First-principles data

compound; case; functional; remark; result
Pca2_1 ZrO₂ (001) slab in vacuum (2 cation layers); polar c axis, 1×2 supercell, 1 O²⁻ added to the positive surface and as many removed from the negative surface per 53 Å² cell, surfaces labeled by the as-cut polarization; r²SCAN on r²SCAN+rVV10 geometries; "not checked against measurements; the film left that phase as it relaxed, and what it became depends on the search; rough, as the bare film leaves this phase"; energy change relative to the bare film per pair of surface charges added (negative = favorable) 0.347 eV
a free-standing (011) film of 8 cation layers cut from polar orthorhombic (Pca21) HfO2; polar axis c, with 1 × (O replaced by N on the positive face and H⁺ added on the negative face) per 37 Å² cell; one-shot HSE06 on r²SCAN+rVV10 orbitals and geometries; "not checked against measurements; rough, as the bare film leaves this phase"; formation energy per surface charge pair from the bare film and NH₃, with H₂O as byproduct (negative values are favorable) 2.208 eV
Pca2_1 Hf₀.₅Zr₀.₅O₂ (011) slab in vacuum (8 cation layers); Ps along c, interleaved Hf and Zr atomic layers, H⁺(ads) on the negative surface and NH₂⁻(ads) on the positive, 1 each per 37 Å² cell; one-shot HSE06 on r²SCAN+rVV10 orbitals and geometries; "not checked against measurements; rough, as the bare film leaves this phase"; formation energy per pair of surface charges from the clean film and NH₃ (negative when energetically favoured) -0.150 eV